Simulation summary

PBEsol predicts that GaAl4N5 (R3m) (remark: without LO-TO splitting) has a highest phonon wavenumber at q = 0 (without LO–TO splitting) of 838 cm⁻¹.

PBE predicts that trigonal YSc₂N₃ (P3̄m1, no. 164) (constrained to the Sc₂InN₃ lattice) has a mean nearest-neighbour distance of 2.277 Å and a mean distance d_avg of the 6 nearest atoms from the Y site of 2.355 Å.

PBE gives CoPtGeSi (Pmn21) (remark: doubtful: it includes the strain energy of another functional's geometry) an E_form of -0.41 eV/atom.

PBEsol predicts that In2AsSb (P-4m2) (on the lattice of In2PSb) has a G_VRH of 22.10 GPa, a VRH-averaged elastic modulus E of 59.21 GPa, a C11 of 96.99 GPa, a C12 of 36.05 GPa, a C13 of 51.72 GPa and a C33 of 81.65 GPa.

PBEsol gives rhombohedral In₃ScO₆ (R3, no. 146) (under biaxial strain of -0.8% in the (0001) plane) an effective mass of electrons of 0.26 m0.

GW (G₀W₀@PBE) predicts that tetragonal AlKF₄ (I4̄m2, no. 119) has a theoretical electronic band gap of 10.73 eV.

rev-vdW-DF2 predicts that hexagonal GeZnSSe (P6̄m2, no. 187) has a theoretical density of 3.878 g cm⁻³, a mean nearest-neighbour distance of 2.417 Å, a unit cell dimension a of 3.815 Å, a length of lattice vector c of 16.92 Å and a mean distance d_avg of the 3 nearest atoms from the Ge site of 2.607 Å.

PBEsol gives trigonal Be₅CdSe₆ (P3m1, no. 156) an effective mass of electrons of 0.33 m0.

PET-OMat-S (machine-learned potential) gives orthorhombic NbWSi₂ (Immm, no. 71) an E_form of -0.04 eV/atom.

PET-MAD-S 1.6 (machine-learned potential) gives monoclinic WHfO₄ (Pc, no. 7) a lowest optical-branch frequency at the BZ center (negative for an imaginary mode) of 116.2 cm⁻¹.

LDA predicts that cubic Co₇Sc₄Ge₆ (Im3̄m, no. 229) (-0.8% uniaxial deformation along [111]) has a volume per atom of 13.2 Å³ per atom.

r2SCAN+rVV10 gives tetragonal Ti₂CSe₂ (I4/mmm, no. 139) (constrained to the Ti₂CS₂ lattice) a theoretical electronic band gap of 0.00 eV.

PET-OMat-S (machine-learned potential) predicts that Sc4InN5 (Immm) has an E_form of -1.50 eV/atom.

PBE gives cubic CrMoS₆ (Fm3̄m, no. 225) a net spin moment of 0.16 μB/atom.

PBEsol predicts that orthorhombic RuCa₂O₄ (Cmce, no. 64) (under biaxial strain of +1% in the (001) plane) (remark: doubtful) has a strain energy of 1.463 meV atom⁻¹ and a ⟨σ_∥⟩ (tension positive) of 2.146 GPa.

PBE+D4 gives tetragonal ordered InP₀.₈As₀.₂ (I4̄m2, no. 119) (under biaxial strain of -1.5% in the (001) plane) an effective mass of electrons of 0.03 m0.

PBE0@PBE gives In2GaAlP4 (I-4) (+2% biaxial strain in the (100) plane) a theoretical electronic band gap of 2.68 eV. Experimentally, unstrained Al0.25Ga0.25In0.5P (alloy, F-43m) has a band gap of 2.25 eV (disordered alloy, at direct-indirect crossover composition).

PBE+D3(BJ) predicts that zinc-blende CdTe (F-43m) (on the lattice of HgTe) has an effective mass of electrons of 0.05 m0. Measurements on unstrained CdTe (F-43m) find an electron mass of 0.098 m_e.

SevenNet-0 (machine-learned potential) predicts that PdAuSn8 (C222) (remark: without LO-TO splitting) has a highest phonon wavenumber at q = 0 (without LO–TO splitting) of 125 cm⁻¹.

PBE+D3(BJ) predicts that rhombohedral NiBrI (R3m, no. 160) (under biaxial strain of -1.5% in the (0001) plane) has a net spin moment of 0.00 μB/atom.

MACE-MPA-0+D3(BJ) (machine-learned potential) gives monoclinic AlY₂Sc₂N₅ (C2/m, no. 12) a volume per atom of 12.0 Å³ per atom.

PBEsol predicts that cubic perovskite AlLaO₃ (under biaxial strain of +1.6% in the (001) plane) (remark: without LO-TO splitting) has a highest phonon wavenumber at q = 0 (without LO–TO splitting) of 715 cm⁻¹.

PBE predicts that PbSc2B2O7 (R32) has a volume per atom of 17.1 Å³ per atom.

PBE+D3(BJ) predicts that LiCa2Tl (Fm-3m) has a theoretical electronic band gap of 0.00 eV.

PBE gives GeSi3 (Pmn21) an orientationally averaged effective hole mass (harmonic average) of 0.229 m0.

r²SCAN gives V6O7F5 (C2) a net spin moment of 0.61 μB/atom.

r²SCAN predicts that Na2LiCrF7 (Ima2) has a maximum spin magnetic moment on a single atom of 1.980 μ_B.

PBE gives trigonal ZnCoO₂ (P3m1, no. 156) (under biaxial strain of -0.75% in the (0001) plane) (remark: not the ground state) a unit cell dimension a of 3.216 Å, a length of lattice vector c of 5.348 Å, a theoretical density of 5.418 g cm⁻³, a mean nearest-neighbour distance of 1.978 Å, a shortest center-to-vertex distance in the O coordination polyhedron of 1.974 Å and a maximum distance from O to its first-shell neighbors of 2.003 Å.

HSE06@PBE gives monoclinic ordered CdS₀.₂₅Se₀.₂₅Te₀.₅ (Cm, no. 8) a theoretical electronic band gap of 0.82 eV.

PBEsol gives monoclinic NbLaBa₂O₆ (C2/m, no. 12) (under biaxial strain of -1% in the (100) plane) a unit cell dimension a of 10.47 Å, a unit cell dimension b of 5.994 Å, a length of lattice vector c of 6.083 Å, a theoretical density of 6.359 g cm⁻³, a mean nearest-neighbour distance of 2.164 Å and a shortest center-to-vertex distance in the La coordination polyhedron of 2.341 Å.

PBE gives Ce2SnSiO8 (I-4m2) (remark: without LO-TO splitting) a highest phonon wavenumber at q = 0 (without LO–TO splitting) of 827 cm⁻¹.

revPBE+D3(BJ) predicts that SiC (P-6m2) (remark: doubtful: it includes the strain energy of another functional's geometry) has a ΔE (vs. R3m phase) of 1233 meV atom⁻¹.